{"formula": "cubic HfCa6O8", "sg": "Fm-3m", "xc": "HSE06 hybrid DFT", "cell volume per atom [Å³ per atom]": 14}
{"formula": "rhombohedral AlZr2C", "sg": "R3m", "xc": "r2SCAN meta-GGA", "cell volume per atom [Å³ per atom]": 17}
{"formula": "rhombohedral Zn3Cd4S5Te2", "sg": "R3m", "case": "+1% biaxial strain in the (0001) plane, other dimensions held", "xc": "r2SCAN meta-GGA", "remark": "without LO-TO splitting", "highest phonon wavenumber at q = 0 (without LO–TO splitting) [1/cm]": 321}
{"formula": "Ni5GaAs", "sg": "P4/mmm", "xc": "optB86b-vdW", "electronic DOS in a window of about ±0.2 eV centered on the Fermi energy [states/eV per atom]": 0.234}
{"formula": "tetragonal Au3PS4", "sg": "I-42m", "xc": "DFT-LDA", "cell volume per atom [Å³ per atom]": 20}
{"formula": "tetragonal ZnPt2ScLa", "sg": "I-4m2", "xc": "DFT (PBEsol)", "B_0 [GPa]": 112}
{"formula": "PdCuPO", "sg": "P4/nmm", "xc": "MS-PBEl", "ΔH_f [eV atom⁻¹]": -0.2}
{"formula": "orthorhombic AlAuInSc", "sg": "Pmmm", "case": "on the lattice of ScInGaAl", "xc": "r2SCAN meta-GGA", "lowest q = 0 optical phonon frequency ν_opt (minus sign if imaginary) [1/cm]": 57.52}
{"formula": "In6P3SbAs2", "sg": "Cm", "xc": "r²SCAN+D3(BJ)-ATM", "cell volume per atom [Å³ per atom]": 28}
{"formula": "ScCuOS", "sg": "R-3m", "xc": "GW (G0W0@r²SCAN)", "theoretical E_g (direct) [eV]": 2.437}
{"formula": "Ti2TaNbN4", "sg": "I4/mmm", "xc": "MACE-MPA-0 (machine-learned potential)", "cell volume per atom [Å³ per atom]": 10}
{"formula": "ZrTaIr2", "sg": "Pm", "xc": "DFT (PBEsol)", "electronic DOS in a window of about ±0.2 eV centered on the Fermi energy [states/eV per atom]": 0.620, "Fermi-surface average of v_F [10⁵ m/s]": 3.866, "G_H [GPa]": 68.61, "Young's modulus E in the Hill approximation [GPa]": 187.7, "intraband plasma frequency ω_p (isotropic average) [eV]": 4.428, "direction-averaged ρλ [10⁻¹⁶ Ω m²]": 11.91}
{"formula": "tetragonal BAl4As5", "sg": "I-4", "xc": "r2SCAN meta-GGA", "density [g cm⁻³]": 3.938, "mean distance to the closest neighbouring atom [Å]": 2.278, "lattice parameter a [Å]": 8.683, "unit cell dimension c [Å]": 5.519, "mean B-site bond distance (CN = 4) [Å]": 2.123}
{"formula": "tetragonal Al2BaO4", "sg": "I4_1/a", "xc": "r2SCAN meta-GGA", "density [g cm⁻³]": 4.596, "mean distance to the closest neighbouring atom [Å]": 1.918, "lattice parameter a [Å]": 6.277, "unit cell dimension c [Å]": 9.363, "mean Al-site bond distance (CN = 4) [Å]": 1.832, "experiment": "Al2BaO4 (P63): density = 3.99 g/cm³"}
{"formula": "CdBiS2I", "sg": "C2/m", "xc": "PET-OMat-S (machine-learned potential)", "ΔH_f [eV atom⁻¹]": -0.5}
{"formula": "orthorhombic In3As2Sb", "sg": "Pmn2_1", "xc": "PET-MAD-S 1.6 (machine-learned potential)", "G_H [GPa]": 22.87, "Young's modulus E in the Hill approximation [GPa]": 59.58, "Poisson's ratio (Hill)": 0.303, "calculated Vickers hardness (empirical relation) [GPa]": 3.453, "longitudinal wave velocity of the polycrystalline aggregate [km s⁻¹]": 3.800, "transverse sound velocity v_t of the polycrystalline aggregate [km s⁻¹]": 2.021}
{"formula": "orthorhombic CdLi2SiSe2Te2", "sg": "Fmm2", "xc": "DFT-LDA", "theoretical band gap [eV]": 0.8}
{"formula": "trigonal Cd3HgSeTe3", "sg": "P3m1", "xc": "PET-OMat-S (machine-learned potential)", "B_0 [GPa]": 36}
{"formula": "TiNb2Ga", "sg": "P42/mmc", "xc": "MACE-MPA-0 (machine-learned potential)", "B_0 [GPa]": 127}
{"formula": "tetragonal WGe2", "sg": "I4/mmm", "xc": "PET-OMat-S (machine-learned potential)", "remark": "without LO-TO splitting", "highest phonon wavenumber at q = 0 (without LO–TO splitting) [1/cm]": 256}
{"formula": "rhombohedral SnPb4S4Se", "sg": "R-3m", "case": "+2% biaxial strain in the (0001) plane, other dimensions held", "xc": "r2SCAN meta-GGA", "mean distance to the closest neighbouring atom [Å]": 3.018, "distance from selenium to the closest atom in its first coordination shell [Å]": 3.101, "longest Se–neighbour distance in the first coordination sphere [Å]": 3.101}
{"formula": "trigonal Ca2SrF6", "sg": "P-31m", "case": "+0.8% biaxial strain in the (0001) plane", "xc": "HISS", "theoretical E_g (direct) [eV]": 9.898, "E_strain [meV atom⁻¹]": 0.490, "mean in-plane stress σ_∥ (positive = tensile) [GPa]": 0.581}
{"formula": "BaSrLaRuO6", "sg": "R3", "case": "+3% uniaxial strain along [11-20], other dimensions held", "xc": "HSE06 hybrid DFT", "remark": "not the ground state", "magnetic moment per atom [Bohr magnetons per atom]": 0.3}
{"formula": "trigonal BiCdKCl6", "sg": "P312", "xc": "DFT (PBEsol)", "cell volume per atom [Å³ per atom]": 31}
{"formula": "monoclinic Ta2O5", "sg": "C2/m", "case": "-2% biaxial strain in the (100) plane", "xc": "r2SCAN meta-GGA", "remark": "without LO-TO splitting", "highest phonon wavenumber at q = 0 (without LO–TO splitting) [1/cm]": 1031}
{"formula": "trigonal ScCaNaF6", "sg": "P3", "xc": "DFT-LDA", "theoretical band gap [eV]": 6.6}
{"formula": "trigonal Mg3Cd3Se5Te", "sg": "P3m1", "xc": "GW (G0W0@HSE06)", "theoretical E_g (direct) [eV]": 2.384}
{"formula": "rhombohedral In2LaRbI6", "sg": "R3", "xc": "r2SCAN meta-GGA", "cell volume per atom [Å³ per atom]": 50}
{"formula": "Sr2Hf3S8", "sg": "C2/m", "xc": "DFT (PBEsol)", "B_0 [GPa]": 55}
{"formula": "tetragonal PdCoTi4", "sg": "P4/mmm", "xc": "OFR2", "ΔH_f [eV atom⁻¹]": -0.4}
{"formula": "monoclinic HgBa2O2Cl2", "sg": "C2/m", "case": "on the lattice of Sr2HgO2Cl2", "xc": "evGW@r²SCAN", "theoretical E_g (direct) [eV]": 6.493}
{"formula": "cubic VTa3C4", "sg": "Pm-3m", "xc": "HISS", "electronic DOS in a window of about ±0.4 eV centered on the Fermi energy [states/eV per atom]": 0.334, "Γ-point frequency of the computational cell's topmost phonon branch [1/cm]": 692.6, "excess enthalpy over a mechanical mixture of Fm-3m TaC and Fm-3m VC [meV atom⁻¹]": 52.92}